Simulation summary

Formula  Symmetry  System  Functional  Remark  Result
Co$_{2}$Si$_{2}$Ge  P-3m1  with the lattice vectors of Co$_{2}$Ga$_{2}$Ge  HSE12  -  calculated band gap 0.0 eV
V$_{4}$MoHf  F-43m  -  DFT (PBEsol)  -  bulk modulus 194 GPa
Sn3SeS5  R3  -2.25% uniaxial strain along [11-20]  DFT-LDA  -  lowest optical phonon at the zone centre (negative if imaginary) 70.39 cm⁻¹
Ag$_{2}$CaO$_{4}$  I4$_{1}$/a  -  SevenNet-l3i5 (machine-learned potential)  -  energy of formation -0.9 eV per atom
germanium(II) selenide  I4/mmm  external pressure of 2 GPa  r2SCAN+rVV10  -  density of states within about 0.2 eV of the Fermi level 0.148 states/eV per atom; mean Fermi velocity 6.362 10⁵ m/s
magnesium germanium nitride  P3m1  -  GLLB-SC  doubtful  hole mass (harmonic mean over directions) 0.931 m_e
zirconium monosilicide  P2$_{1}$/m  -  DFT (r2SCAN)  -  density of states within about 0.4 eV of the Fermi level 0.321 states/eV per atom
CoPt2Sn  P4/mmm  on the lattice of RhPt2Sn  hybrid DFT (HSE06)  doubtful: the run may have ended in a false, metastable or unconverged electronic or spin state  net moment 0.4 μB per atom